Calculated properties

La₂Pd₃TiGe₄ (space group No. 21)
functional: r²SCAN+SOC
average DOS within approximately ±0.4 eV of the Fermi level: 0.456 states/eV per atom